Computed values

indium gallium oxide (amorphous, 2 In per 1 Ga), O atom (neighbours Ga at 1.85 Å (which has 4 O), In at 2.19 Å (5 O), In at 2.20 Å (6 O), In at 2.39 Å (6 O); 2.52 Å from the defect) at an O vacancy (charge +2; the missing O was bonded to 3 In; nearest metals In at 1.8 Å, In at 2.1 Å, In at 2.5 Å, In at 3.3 Å and Ga at 3.3 Å) / r2SCAN with half a core hole (remark: such values missed their lab check; a learned potential made the glass; includes a lasting rearrangement of the glass) / shift of the onset of the O K-edge absorption (relative to the same atom without the defect): -0.05 eV / shift of the centroid of the O K-edge absorption (relative to the same atom without the defect): -0.22 eV
amorphous In-Ga-Zn-O (In:Ga:Zn = 1:4:1), O atom (neighbours Ga at 1.83 Å (which has 5 O), Ga at 1.93 Å (6 O), Zn at 2.10 Å (4 O), Ga at 2.12 Å (5 O); 3.88 Å from the defect) at an O vacancy (charge +2; the missing O was bonded to 1 In, 1 Ga and 1 Zn; nearest metals Zn at 2.2 Å, In at 2.4 Å, Ga at 2.7 Å, Ga at 3.2 Å and Ga at 3.8 Å) / LAK with a full core hole on r2SCAN geometries (remark: such values missed their lab check; a learned potential made the glass) / shift of the onset of the O K-edge absorption (relative to the same atom without the defect): 0.21 eV / shift of the centroid of the O K-edge absorption (relative to the same atom without the defect): 0.16 eV
gallium zinc oxide (amorphous, 1 Ga per 5 Zn), O atom (neighbours Zn at 1.80 Å (which has 3 O), Ga at 1.91 Å (4 O), Zn at 2.08 Å (4 O); 2.21 Å from the defect) at an O vacancy (charge +2; the missing O was bonded to 1 Ga and 3 Zn; nearest metals Ga at 2.0 Å, Zn at 2.1 Å, Zn at 2.6 Å, Zn at 2.7 Å and Ga at 3.2 Å) / r2SCAN with half a core hole (remark: such values missed their lab check; a learned potential made the glass) / shift of the onset of the O K-edge absorption (relative to the same atom without the defect): -0.12 eV / shift of the centroid of the O K-edge absorption (relative to the same atom without the defect): 0.06 eV
a-InGaZnO₄ model prepared by cooling at 270 K/ps, O atom (neighbours Zn at 1.92 Å (which has 4 O), Zn at 2.08 Å (4 O), In at 2.16 Å (5 O), In at 2.28 Å (5 O); 3.24 Å from the defect) at an O vacancy (charge +2; the missing O was bonded to 1 In, 1 Ga and 1 Zn; nearest metals In at 2.6 Å, Zn at 2.7 Å, Zn at 2.8 Å, Ga at 2.9 Å and In at 3.1 Å) / r2SCAN with half a core hole (remark: such values missed their lab check; a learned potential made the glass; includes a lasting rearrangement of the glass) / shift of the onset of the O K-edge absorption (relative to the same atom without the defect): 0.44 eV / shift of the centroid of the O K-edge absorption (relative to the same atom without the defect): -0.10 eV